DFT results

NdThSb₂ (I4₁/amd) was studied in isotropic Eliashberg theory in r2SCAN, where its superconducting critical temperature Tc (isotropic Migdal–Eliashberg, r2SCAN) equals 0.0 K.
Within DFT (r2SCAN), TiVC₂ (R3̄m) is found to have a superconducting gap variation across the Fermi surface (r2SCAN, SOC-corrected where applicable) of 63 %, a clean-limit London penetration depth (r2SCAN, with any spin-orbit correction) of 51 nm, a clean-limit coherence length (r2SCAN, with any SOC correction) of 85 nm, a λ × mean-squared phonon energy from r2SCAN (SOC correction included, if any) of 1271 meV² and an ω_log of 36.7 meV.
Ag₄Zn₃ (I4/mmm) was studied in DFT (r2SCAN), where its ρ_calc equals 9.44 g/cc, its E_compound − E_competing phases equals 16 meV/atom and its density of states at the Fermi level equals 0.25 per eV per atom.
rock-salt HoS was studied in linear response in r2SCAN, where its electron-phonon coupling constant λ equals 0.71.
Within DFT (r2SCAN), La₄Pt₃ (R3̄c) is found to have a net spin moment of 0.00 μB per atom.
Within r2SCAN+U, GaV₃O₉ (C2/c) is found to have a V/N of 15.0 A^3/atom.
A (101̄)-oriented surface of triplite (Mn₂(PO₄)F) was studied in r2SCAN+U, where its valence band maximum below the vacuum level equals 6.22 eV.
Within r2SCAN+rVV10, the (010) surface of ZnMoO4 (P2/c) is found to have a valence band maximum below the vacuum level of 7.40 eV.
CaMo₂O₄ (Fd3̄m) was studied in r2SCAN+U, where its elastic shear modulus equals 25 GPa and its E equals 72 GPa.
Within DFT (r2SCAN), the (001) AgZnInSe₃ surface (Cm) is found to have a surface formation energy of 0.40 J/m².
Within DFT (PBEsol), La₂MgNiO₆ (R3̄) (temperature: 300) is found to have a maximum directional κ_lat at room temperature from the phonon BTE with PBEsol force constants of 2.49 W/(m K), an average lattice thermal conductivity of the isotopically pure crystal at room temperature (BTE, PBEsol) of 2.20 W/(m K), a PBEsol-BTE ratio of four-phonon to total scattering for heat-transporting modes at room temperature of 20.0 %, a MFP above which phonons contribute half of κL at room temperature from the Boltzmann transport equation with PBEsol of 2.2 nm, a κL along a at room temperature (PBEsol, phonon BTE) of 2.02 W/(m K) and a BTE-calculated LTC parallel to the b axis at room temperature using the PBEsol functional of 2.02 W/(m K).
In4AsP3 (Amm2) was studied in perturbation theory (r2SCAN), where its high-frequency dielectric constant ε∞ used in the AMSET calculation equals 10.3.